monoclinic VTiAgO5 (Cc) | DFT (r2SCAN) | magnetic moment per atom 0.0 μ_B/atom
cubic Al3Fe2Si (Fd-3m) | DFT (r2SCAN) | cell volume per atom 13 Å³/atom
trigonal Sc5C2 (P-3m1) | DFT (r2SCAN) | formation energy from the elements -0.5 eV/atom
monoclinic Rh3O4F (Cm) | DFT (r2SCAN) | ρ 6.78 g/cm^3 | energy above the convex hull of competing phases 189 meV atom⁻¹ | cohesion energy 4.43 eV/atom
Y3SiN4F (P63mc), (10-10) surface | DFT (r2SCAN) (remark: may be polar) | surface energy 1.8 J m-2
orthorhombic MoAsO4 (Pna2_1) | r2SCAN+U | formation energy from the elements -1.7 eV/atom
rhombohedral GaInZn3N4 (R3m) | DFT (r2SCAN) | formation energy from the elements -0.1 eV/atom
Cu2Sb-type AlMnGe, (001) surface plane | DFT (r2SCAN) | surface energy 1.3 J m-2